Q: What does r²SCAN+rVV10 give for the (100) surface of rutile TiO2 in P42/mnm (11.6 Å film) (remark: doubtful: it includes the strain energy of another functional's geometry)?
A: The surface energy is 1.20 J/m2.
Experiment gives TiO2 (rutile, P42/mnm) a mean surface energy of 2.2 J/m² (surface enthalpy).